amorphous phase of InGaZnO4 (270 K/ps quench), O atom (bonded to 1 Ga and 2 Zn; 2.78 Å from the defect) at an O vacancy holding one H (charge -1; as H on metal; the missing O was bonded to 1 In, 1 Ga and 2 Zn; nearest metals Ga at 1.9 Å, In at 2.2 Å, Zn at 2.2 Å, Zn at 2.7 Å and Zn at 3.6 Å) by LAK on r²SCAN geometries (remark: such values missed their lab check; a learned potential made the glass; it may ionize in a larger cell; metals trap two of the electrons, and in HSE06 such forms are almost never as stable as charge +1) => ¹⁷O quadrupolar coupling constant C_Q 4.79 MHz